| Compound | Theory | Remark | log10(k∞,max/s⁻¹) at 200 °C | log10(k∞,max/s⁻¹) at 300 °C | log10(k∞,max/s⁻¹) at 400 °C |
|---|---|---|---|---|---|
| the gas-phase reaction YMe3 → YMe2 + Me | a collision-limit estimate on ωB97M-V//PBE0-D3(BJ) | not checked against measurements | -13.5 | -8.1 | -4.3 |